{"compound": "AuAg2MnS4", "space_group": "I-42m, No. 121", "method": "HSE", "remark": "without LO-TO splitting", "top optical phonon [cm-1]": 327}
{"compound": "SnRh2Li", "space_group": "Fm-3m, No. 225", "method": "GAM", "remark": "without LO-TO splitting", "top optical phonon [cm-1]": 428}